{"formula": "CGe2Si5", "sg": "P3m1", "case": "+0.75% shear strain between [11-20] and [1-100]", "xc": "GGA-PBEsol", "min. optical phonon freq. at Γ (imag. as negative) [cm^-1]": 68.68}